{"compound": "WP", "space_group": "P-6m2", "method": "DFT (LDA)", "DOS near E_F (about ±0.2 eV) [states/eV per atom]": 0.370, "average Fermi velocity [10⁵ m/s]": 6.978}
{"compound": "Co3Au3Sn2", "space_group": "P-6m2", "system": "+3% biaxial strain in the (0001) plane", "method": "PW91", "DOS near E_F (about ±0.2 eV) [states/eV per atom]": 1.031, "degree of spin polarisation around E_F [%]": -55.19, "largest single-site spin moment (m_max) [Bohr magnetons]": 1.151}
{"compound": "Ga2B2N3P", "space_group": "P3m1", "method": "PBE+D3(BJ)", "DOS near E_F (about ±0.2 eV) [states/eV per atom]": 0.257}
{"compound": "B2 LiAu", "method": "PW91", "DOS near E_F (about ±0.2 eV) [states/eV per atom]": 0.245, "average Fermi velocity [10⁵ m/s]": 8.810}